Calculated properties

monoclinic HfO2 (P21/c), Lu on Hf's site next to Zr on Hf's site, charge -1 / r2SCAN (remark: such values missed their lab check, which had only other elements) / Hf 4f E$_B$(defective) − E$_B$(pristine) in the initial-state picture for an atom 2.7 Å from the defect centre -0.26 eV / Hf 4f E$_B$(defective) − E$_B$(pristine) in the initial-state picture for an atom 3.1 Å from the defect centre -0.29 eV